Y5ZrIr6 in Cmmm, orthorhombic was studied in r2SCAN meta-GGA, where its elastic stiffness C44 equals 58.0 GPa, its elastic stiffness C55 equals 59.4 GPa and its elastic stiffness C66 equals 22.9 GPa.

TaSnSb in Fddd, orthorhombic was studied in r2SCAN meta-GGA, where its elastic stiffness C11 equals 217 GPa, its elastic stiffness C12 equals 67.3 GPa, its elastic stiffness C13 equals 63.9 GPa, its elastic stiffness C22 equals 209 GPa, its elastic stiffness C23 equals 74.4 GPa and its elastic stiffness C33 equals 235 GPa.

Within r2SCAN+rVV10, C12H12N10O10S2Zn in P-1, triclinic is found to have an elastic stiffness C11 of 18.1 GPa, an elastic stiffness C12 of 18.0 GPa, an elastic stiffness C13 of 13.4 GPa, an elastic stiffness C22 of 41.5 GPa, an elastic stiffness C23 of 14.6 GPa and an elastic stiffness C33 of 30.2 GPa.

KPrGeSe4 in P21, monoclinic was studied in r2SCAN+rVV10, where its elastic stiffness C46 equals 0.2 GPa.

Within r2SCAN meta-GGA, LaNi3ZnAl in P2/m, monoclinic is found to have an elastic stiffness C44 of 49.3 GPa, an elastic stiffness C55 of 40.6 GPa, an elastic stiffness C66 of 59.7 GPa, an elastic stiffness C15 of 11.7 GPa, an elastic stiffness C25 of -12.7 GPa and an elastic stiffness C35 of -1.5 GPa.

zirconium tritelluride (ZrTe3) in Cmcm, orthorhombic was studied in r2SCAN+rVV10 (remark: elastically unstable), where its elastic stiffness C44 equals 15.0 GPa, its elastic stiffness C55 equals 11.2 GPa and its elastic stiffness C66 equals -7.3 GPa.

Y4Rh4Ga in C2/m, monoclinic was studied in r2SCAN meta-GGA, where its elastic stiffness C44 equals 27.9 GPa, its elastic stiffness C55 equals 45.9 GPa, its elastic stiffness C66 equals 34.9 GPa, its elastic stiffness C15 equals 5.7 GPa, its elastic stiffness C25 equals -5.6 GPa and its elastic stiffness C35 equals -2.8 GPa.

PdAg4Au5 in P4/mmm was studied in r2SCAN meta-GGA, where its elastic stiffness C11 equals 161 GPa, its elastic stiffness C12 equals 110 GPa, its elastic stiffness C13 equals 128 GPa, its elastic stiffness C33 equals 155 GPa, its elastic stiffness C44 equals 46.1 GPa and its elastic stiffness C66 equals 22.3 GPa.

Ta2GeC in P63/mmc, hexagonal was studied in r2SCAN meta-GGA, where its elastic stiffness C11 equals 322 GPa, its elastic stiffness C12 equals 164 GPa, its elastic stiffness C13 equals 178 GPa, its elastic stiffness C33 equals 346 GPa and its elastic stiffness C44 equals 195 GPa.

MnFeCoAl in F-43m was studied in r2SCAN meta-GGA, where its elastic stiffness C11 equals 227 GPa, its elastic stiffness C12 equals 78.6 GPa and its elastic stiffness C44 equals 145 GPa.

Within r2SCAN meta-GGA, NbVMnNi9 in R3m, rhombohedral is found to have an elastic stiffness C11 of 363 GPa, an elastic stiffness C12 of 155 GPa, an elastic stiffness C13 of 134 GPa, an elastic stiffness C33 of 386 GPa, an elastic stiffness C44 of 74.3 GPa and an elastic stiffness C14 of -10.2 GPa.

Within r2SCAN meta-GGA, Ag4P2S7 in C2/c, monoclinic is found to have an elastic stiffness C44 of 11.2 GPa, an elastic stiffness C55 of 11.8 GPa, an elastic stiffness C66 of 16.9 GPa, an elastic stiffness C15 of -5.7 GPa, an elastic stiffness C25 of -6.6 GPa and an elastic stiffness C35 of -2.7 GPa.

Ti3NiPd3As4 in Pm, monoclinic was studied in r2SCAN meta-GGA, where its elastic stiffness C46 equals 0.6 GPa.

AgInTeS4 in Imma, orthorhombic was studied in r2SCAN meta-GGA, where its elastic stiffness C44 equals 24.6 GPa, its elastic stiffness C55 equals 26.5 GPa and its elastic stiffness C66 equals 11.0 GPa.

Y2CoRhO6 in P21/c, monoclinic was studied in r2SCAN+U, where its elastic stiffness C46 equals 6.3 GPa.

Within r2SCAN meta-GGA, ZrNb2C3 in Immm, orthorhombic is found to have an elastic stiffness C11 of 546 GPa, an elastic stiffness C12 of 120 GPa, an elastic stiffness C13 of 188 GPa, an elastic stiffness C22 of 607 GPa, an elastic stiffness C23 of 123 GPa and an elastic stiffness C33 of 544 GPa.